Ti(CH3)Cl3(ads) → Ti(CH2)Cl3(ads) + H(ads) on Si-terminated C54-TiSi2(111), H-precovered at 17.6 nm⁻² (1.36 nm² cell) was studied in r2SCAN+rVV10//rev-vdW-DF2 (remark: the same calculation in rev-vdW-DF2 missed its lab check on clean surfaces' barriers; the surface itself rearranges; the layer rearranges into a higher form than its reference, and a lower one may exist; it may split as it lands; the layer has a lower arrangement that the search missed; the search may have missed a lower arrangement of the layer; may include a further rebuilding of the surface), where its activation barrier relative to the adsorbed reactant equals 1.54 eV.

Within LAK on r2SCAN geometries, a Zn atom (bonded to 3 O; to 4 O without the defect; 3.12 Å from the defect) at interstitial H (charge -1; as a hydroxyl; nearest metals Zn at 2.5 Å, Zn at 2.6 Å, Ga at 2.7 Å, In at 2.7 Å and In at 2.8 Å) in amorphous multicomponent oxide with In, Ga and Zn cations in a mole ratio of 5:1:6 (remark: such values missed their lab check; a learned potential made the glass; it may ionize in a larger cell; metals trap two of the electrons, and in HSE06 such forms are almost never as stable as charge +1; includes a lasting rearrangement of the glass) is found to have a ⁶⁷Zn quadrupole coupling constant (C_Q) of 28.9 MHz.

Within HISS, titanium substituting for hafnium in HfZrO4 (HZO) in Pc (net spin 2 μB at charge +2 and 1 μB at charge +1) (remark: the same atoms are lower as another defect; such values missed their lab check) is found to have a relaxation energy in charge state +2, from the equilibrium geometry of charge state +1 of 1.45 eV, a Huang-Rhys parameter for charge state +2, from the relaxed geometry of charge state +1 of 37, an effective mode energy in charge state +2, one-dimensional +2/+1 configuration coordinate of 34 meV, a relaxation energy in charge state +1, from the equilibrium geometry of charge state +2 of 1.48 eV, a Huang-Rhys parameter for charge state +1, from the relaxed geometry of charge state +2 of 37 and an effective mode energy in charge state +1, one-dimensional +2/+1 configuration coordinate of 35 meV.

Within binary-encounter-Bethe (BEB) theory on G0W0 levels//ωB97X-D3(BJ), gaseous TeI4 (name: tellurium tetraiodide) (remark: not checked against measurements) is found to have an electron energy at the ionization cross section maximum of 51 eV.

Within DFT-r2SCAN, Al-doped wurtzite CdS (P6₃mc) with Al on 1.39% of the Cd sites (2.8×10²⁰ cm⁻³) (periodic array of neutral dopants, at the undoped r2SCAN+rVV10 lattice, no spin-orbit coupling) (remark: the same calculation in HSE06 missed its lab check) is found to have a calculated host band gap change from the same number of free electrons alone (jellium countercharge, no dopant atoms) of -0.008 eV, an optical band gap widening (undoped host, same electron concentration, jellium background) of 0.762 eV, an electron effective mass from the plasma frequency (undoped host in jellium, same n) of 0.304 m₀ and a bare plasma frequency ωp of the dopant-free host with equally many electrons in jellium of 1.12 eV.

A Ga atom (neighbours O at 1.85, 1.86, 2.06 and 2.11 Å; H at 1.62 Å; nearest metal In at 3.07 Å; 1.62 Å from the defect) at an O vacancy holding two H (charge 0; as two H on metals; the missing O was bonded to 3 In and 1 Ga; nearest metals Ga at 1.8 Å, In at 2.3 Å, In at 2.4 Å, In at 2.5 Å and In at 3.6 Å) in amorphous In-Ga-Zn oxide (In:Ga:Zn = 10:1:1) was studied in LAK ΔSCF on r2SCAN geometries (remark: not checked against measurements; a learned potential made the glass; includes a lasting rearrangement of the glass), where its Ga 2p core-level binding energy shift relative to the Ga average in the defect-free film equals 0.03 eV.

a polar Pca2_1 Hf0.5Zr0.5O2(001) slab between the (110) faces of two molybdenum electrodes shorted together (8 cation planes thick, ordered alloy, bcc Mo strained to fit the film, abrupt single-domain model, polarization counted from cubic fluorite, with 1/2 F added for each outermost cation at its top interface, at the top electrode) was studied in LDA on r2SCAN+rVV10 geometries (remark: the same calculation in r2SCAN+rVV10 missed its lab check; includes any change in the interface's bonding), where its n-type Schottky barrier for P away from the electrode relative to P toward it equals -0.48 eV.

the exchange reaction HfH2(CH3O)2(g) + AlH3(g) → HfH3(CH3O)(g) + AlH2(CH3O)(g) was studied in PBE0-D3(BJ)//ωB97X-D3(BJ) (remark: not checked against measurements), where its ΔH_rxn at 298 K equals 69.1 kJ/mol.

Within r2SCAN on HSE06 geometries, substitutional sulfur paired with nickel in an interstitial position in c-silicon (charge +1, spin 1/2, about C1 symmetry, nucleus: Si with 4 Si at 2.35 to 2.36 Å, 4.64 Å from the atom with the most spin) is found to have a spin density integrated over the atom's Voronoi cell of 0.027 electrons.

A Ga atom (bonded to 4 O; to 5 O without the defect; 3.56 Å from the defect) at an O vacancy holding one H (charge -1; as H on metal; the missing O was bonded to 2 In and 2 Zn; nearest metals In at 1.7 Å, In at 2.0 Å, Zn at 2.3 Å, Zn at 2.9 Å and Ga at 3.6 Å) in amorphous multicomponent oxide with In, Ga and Zn cations in a mole ratio of 5:1:3 was studied in LAK on r2SCAN geometries (remark: such values missed their lab check; a learned potential made the glass; it may ionize in a larger cell; metals trap two of the electrons, and in HSE06 such forms are almost never as stable as charge +1), where its ⁷¹Ga quadrupolar coupling constant C_Q equals 9.1 MHz.

A C atom (bonded to 3 H and O; one of 2 alike) of intact adsorbed SiMe2(OMe)2 on bare (111)-oriented copper surface (coverage 1.14 per nm²) was studied in r2SCAN ΔSCF on r2SCAN+rVV10 geometries (remark: its lab check passed, but had no case like this; the hole is probably overscreened in this small cell), where its C 1s core-level binding energy relative to EF (calibrated against one experimental peak) equals 286.74 eV.

O_i in a-InGaZnO4 (quench rate 270 K/ps) (at a site where it rests at charge 0 as a peroxide ion, with O bonded to Zn at 1.94 Å, Zn at 1.98 Å, and O bonded to Zn at 1.93 Å, In at 2.15 Å) was studied in HSE06 (relaxed in HSE06) (remark: a learned potential made the glass; not checked against measurements, and a related check on crystals missed; one site in one model; includes a lasting rearrangement of the glass), where its (-/2-) defect level below the bottom of the conduction band equals 1.06 eV, its (0/2-) defect level above the top of the valence band equals 1.56 eV and its (-/2-) defect level above the top of the valence band equals 1.37 eV.

Within r2SCAN with half a core hole, an O atom (neighbours In at 2.09 Å (which has 5 O), In at 2.10 Å (6 O), In at 2.13 Å (5 O)) in amorphous In-Zn oxide (In:Zn = 5:1) (defect-free, quenched sample 6, 1 eV broadening, energy scale calibrated to ZnO's measured peak) (remark: not checked against measurements; a learned potential made the glass) is found to have a maximum cross-section σ_max of the 1st of 3 O K-edge absorption peaks of 1.03 Mb, an O K-edge XANES peak height (absolute cross section, 2nd of 3 peaks) of 0.74 Mb and an O K-edge absorption cross section at the 3rd of 3 peaks of 0.85 Mb.

Within transition-state theory on HSE06-D3(BJ)//r2SCAN+rVV10, the etch step (*N)2SiF2 + PF3(g) → (*N)SiF3 + *N(PF2) (PF3 breaking the Si-N back bond; once the site has reacted with 1 HF; the site also has a dative bond to *NH2) on β-Si3N4(0001) with surface group densities of 6.0 nm⁻² for NH2 and 6.0 nm⁻² for NH (1.50 nm² cell) (remark: r2SCAN+rVV10 missed its lab check on barriers; other bonds change too) is found to have a log10 of the forward rate per vacant site (s⁻¹) from the gas at a reactant partial pressure of 1 Torr and 25 °C of -33.0, a log10 of the forward rate per vacant site (s⁻¹) from the gas at a reactant partial pressure of 1 Torr and 250 °C of -18.6, a log10 of the forward rate per vacant site (s⁻¹) from the gas at a reactant partial pressure of 1 Torr and 600 °C of -10.7, a log₁₀ of the surface reaction rate constant k (s⁻¹) from the adsorbed state at 25 °C of -28.5, a log₁₀ of the surface reaction rate constant k (s⁻¹) from the adsorbed state at 250 °C of -11.5 and a log₁₀ of the surface reaction rate constant k (s⁻¹) from the adsorbed state at 600 °C of -2.5.

Within B3LYP-D4/C-PCM, the first intermediate in the aqueous cleavage of the Ga-O bond of Ga(OH)2(H2O)-OSi(OH)3 (a cluster model of a silicate of Ga) by HF (3 further explicit waters, etchant at 1 mol/L, a path on which the metal first binds the new group; at this point: with the bond whole and a new group other than water on the metal) is found to have a Ga–O distance to the leaving group of 1.821 angstrom, a d(Ga–F) of the new bond of 1.812 angstrom and a bond angle between the newly attached and departing groups of 110 °.

an excess fluorine atom in a-Ta50Si20N30 (in one cell, at the highest saddle of the easiest endless path, with nearby atoms Ta 2.02, Si 2.27, Ta 2.36, Ta 2.50 Å away, without zero-point energy) was studied in RPBE on rescaled r2SCAN geometries (remark: not checked against measurements; for H in metallic glasses such barriers are mostly above the measured ones; a learned potential made the glass), where its Ea,perm (per atom, vs. F2 gas) equals -0.37 eV.